{"formula": "SnSe", "case": "nanosheet", "xc": "DFT (PBE)", "mean nearest-neighbour distance [angstrom]": 2.740, "out-of-plane distance between the outermost atoms [angstrom]": 1.560, "lattice parameter a [angstrom]": 3.901, "average Sn-site bond length (3 nearest neighbors) [angstrom]": 2.740}